First-principles data

ordered Hf<sub>0.25</sub>Zr<sub>0.75</sub>O<sub>2</sub> (P-1) / DFT (r2SCAN) / elongation of the equilibrium shape: 1.06 / flatness of the equilibrium shape: 1.11 / share of the equilibrium shape on its main form of face: 26 % / mean surface energy of the equilibrium shape: 1.30 J/m² / formation energy of a 5 nm particle: -3.627 eV per atom / sphericity of the equilibrium shape: 0.88
Ba<sub>11</sub>C<sub>60</sub>Ga<sub>9</sub> (Amm2) / r2SCAN+rVV10 / elongation of the equilibrium shape: 1.09 / flatness of the equilibrium shape: 3.86 / share of the equilibrium shape on its main form of face: 58 % / mean surface energy of the equilibrium shape: 0.89 J/m² / formation energy of a 5 nm particle: 0.010 eV per atom